DFT results

Formula  Symmetry  System  Method  Remark  Result
TiSe2O6  P2_1/c, no. 14  -0.8% biaxial strain in the (001) plane  MACE-MPA-0 (machine-learned potential)  -  strain energy 0.441 meV/atom; mean biaxial stress (tension positive) -0.580 GPa
Ru9Rh  P-6m2, no. 187  -3% biaxial strain in the (0001) plane  GFN1-xTB (tight binding)  -  strain energy 42.05 meV/atom; mean biaxial stress (tension positive) -17.18 GPa
Hf2ZrTaO8  Amm2, no. 38  -4.5% uniaxial strain along [010], other dimensions held  DFT (PBEsol)  doubtful  strain energy 26.92 meV/atom
SnSiO4  C2  -3% uniaxial strain along [001]  DFT (PBE)  -  strain energy 1.911 meV/atom; tension-positive uniaxial stress -0.945 GPa
ZrWC2  P-6m2  +2.4% uniaxial strain along [1-100], other dimensions held  SevenNet-0 (machine-learned potential)  -  strain energy 6.712 meV/atom; tension-positive uniaxial stress 7.685 GPa
beta-InGaO3  -  +0.8% biaxial strain in the (001) plane  PET-OMAD-S (machine-learned potential)  -  strain energy 1.350 meV/atom; mean biaxial stress (tension positive) 2.012 GPa
fluorite-type CoSi2  Fm-3m  +0.75% biaxial strain in the (001) plane  PET-OMAD-S (machine-learned potential)  -  strain energy 1.245 meV/atom; mean biaxial stress (tension positive) 2.136 GPa
InGa5SbAs5  P3m1, no. 156  +2% biaxial strain in the (0001) plane  PET-MAD-S 1.6+D3(BJ) (machine-learned potential)  -  strain energy 7.935 meV/atom; mean biaxial stress (tension positive) 2.542 GPa